DFT results

According to GGA-PBE, ZnCd<sub>2</sub>Mn<sub>3</sub>Te<sub>6</sub> in P312, #149 (remark: not the ground state; doubtful: the cell and its end members may not have kept one structure) has an excess enthalpy over a mechanical mixture of P312 CdMnTe<sub>2</sub> and P312 ZnMnTe<sub>2</sub> of 13.85 meV atom⁻¹.